Calculations on the neutral B interstitial (B_i) in Re2N (space group P6_3/mmc, #194) (supercell size: 24 atoms) with DFT (PBE) yield a near-Fermi-level density of states (DOS, window half-width ≈ 0.4 eV) of 0.390 states/eV per atom.
With DFT (r2SCAN), we obtain for Pb substituting for Mo (next to 4 Mo and 4 Ta) in TaMo5 (space group Cmmm) (20% Pb) a near-Fermi-level density of states (DOS, window half-width ≈ 0.4 eV) of 0.791 states/eV per atom.
Calculations on Ti2NbN3 (space group Immm, #71) with DFT (PBE) yield a near-Fermi-level density of states (DOS, window half-width ≈ 0.4 eV) of 0.442 states/eV per atom.
With DFT (PBEsol), we obtain for a neutral Ta-on-Ti antisite defect (TaTi) (site 2 of 3) in TaTi3Si4 (space group Pmmm, #47) (supercell size: 32 atoms) a near-Fermi-level density of states (DOS, window half-width ≈ 0.4 eV) of 0.577 states/eV per atom.